Computed values

Crystal  Space group  System  Theory  Remark  Defect formation energy of the +4 charge state for E_F at the valence band edge [eV]  Defect formation energy of the +3 charge state for E_F at the valence band edge [eV]
Ca2HfZrO6  P21/c  Ca vacancy, in the growth that favours it most  r²SCAN with HSE06 band edges  further charges may be stable  1.35  1.13